Calculated properties

We ran optB88-vdW//r2SCAN+rVV10 on the reaction RuCp2 → C10H9Ru* + H* (by C-H scission; RuCp2 = bis(cyclopentadienyl)ruthenium) at a full inhibitor layer of pyridine (bound by pyridine → pyridine*; 2.5 per nm²), less one molecule per cell, on clean ruthenium (0001) surface (1.57 nm² surface unit cell) (remark: not checked against measurements) and found that its reaction energy from the separated reactants to the adsorbed products is -1.05 eV.